At the r²SCAN level, RaFAt (space group No. 129) shows an energy of formation of -3.1 eV per atom. According to r2SCAN+D3(BJ), HfTiZrS3Se3 (space group R3) has an energy of formation of -1.6 eV per atom. According to MACE-MPA-0 (machine-learned potential), double perovskite NbAlCa<sub>2</sub>O<sub>6</sub> has an energy of formation of -3.1 eV per atom. According to revTPSS, Ag<sub>2</sub>BaGeSe<sub>4</sub> (space group No. 121) (remark: doubtful: it includes the strain energy of another functional's geometry) has an energy of formation of -0.7 eV per atom. At the PBEsol level, Fe<sub>2</sub>CuMn<sub>3</sub>Ge<sub>6</sub> (space group No. 12) shows an energy of formation of -0.1 eV per atom. According to HSE06, Cd<sub>3</sub>Mg<sub>2</sub>S<sub>3</sub>Se<sub>2</sub> (space group No. 44) has an energy of formation of -1.1 eV per atom. At the SCAN+rVV10 level, Cd3PbS4 (space group Pm-3m) shows an energy of formation of -0.6 eV per atom. According to MS2, AlGa<sub>3</sub>P<sub>3</sub>As (space group No. 6) (remark: doubtful: it includes the strain energy of another functional's geometry) has an energy of formation of -0.5 eV per atom. According to PBEsol, Ca<sub>3</sub>N<sub>2</sub> (space group No. 164) has an energy of formation of -0.8 eV per atom. Experiment gives Ca3N2 (Ia-3) a formation enthalpy of -426 kJ/mol (298 K). At the HSE06 level, CsAuSe3 (space group C2/c) shows an energy of formation of -0.6 eV per atom. At the r²SCAN level, AgCuCo<sub>8</sub>Ru<sub>6</sub> (space group No. 1) (remark: doubtful: it includes the strain energy of another functional's geometry) shows an energy of formation of 0.2 eV per atom. At the HSE06 level, V3WIr4 (space group Imm2) shows an energy of formation of -0.6 eV per atom. According to LDA, AlAg<sub>2</sub>Te<sub>3</sub> (space group No. 9) (remark: doubtful: it includes the strain energy of another functional's geometry) has an energy of formation of -0.2 eV per atom. At the vdW-DF3-opt2 level, CuPd<sub>2</sub>Mg<sub>6</sub> (space group No. 164) (remark: doubtful: it includes the strain energy of another functional's geometry) shows an energy of formation of -0.4 eV per atom. At the rMS-RPBEl level, Ti2PtAl3 (space group Cmmm) (remark: doubtful: it includes the strain energy of another functional's geometry) shows an energy of formation of -0.7 eV per atom. According to r²SCAN, Pd<sub>6</sub>Sc<sub>3</sub>YMg<sub>2</sub> (space group No. 107) has an energy of formation of -0.9 eV per atom. At the PET-MAD-S 1.6+D3(BJ) (machine-learned potential) level, imiterite (Ag2HgS2) (space group P21/c) shows an energy of formation of -0.2 eV per atom. According to HSE06, Pd<sub>8</sub>Rh (space group No. 139) (remark: doubtful: it includes the strain energy of another functional's geometry) has an energy of formation of 0.0 eV per atom. According to r2SCAN-L, Ta3Si5C8 (space group P3m1) (remark: doubtful: it includes the strain energy of another functional's geometry) has an energy of formation of 0.0 eV per atom. At the LDA level, Ti<sub>2</sub>GeO<sub>6</sub> (space group No. 15) (remark: doubtful: it includes the strain energy of another functional's geometry) shows an energy of formation of -2.7 eV per atom. At the HSE06 level, Mo<sub>2</sub>WSi<sub>6</sub> (space group No. 69) (remark: doubtful: it includes the strain energy of another functional's geometry) shows an energy of formation of -0.5 eV per atom. At the PBEsol level, Nb2SnPb3 (space group Fdd2) shows an energy of formation of 0.0 eV per atom. At the AM05 level, Mg<sub>2</sub>KCsSbAs (space group No. 44) shows an energy of formation of -0.6 eV per atom. At the SG4 level, Ga<sub>4</sub>Ru<sub>4</sub>Ba<sub>3</sub> (space group No. 217) shows an energy of formation of -0.2 eV per atom.